monoclinic Ba2HfZr2O8 (C2/m) by OFR2 => volume per atom 16.2 Å³ per atom
tetragonal CeAu4ZnGa (I-4m2) by HISS => volume per atom 19.0 Å³ per atom